First-principles data

Crystal & Case & Theory & Remark & Ionization potential (IP) [eV] \\
\hline
ZrS2 & sheet, +4% uniaxial strain along a shortest lattice vector, other dimensions held & DFT-LDA & - & 6.52 \\
HfSeO & sheet, in-plane ε$_{xx}$ = ε$_{yy}$ = +2% & GGA-PBE & doubtful & 3.86 \\
ordered GaSe$_{0.75}$S$_{0.25}$ & sheet, in-plane ε$_{xx}$ = ε$_{yy}$ = +1% & GGA-PBEsol & - & 5.91 \\
ordered SnS$_{1.25}$Se$_{0.75}$ & sheet, uniaxially strained in-plane by -0.5%, normal to a shortest lattice vector & PW91 & doubtful & 6.14 \\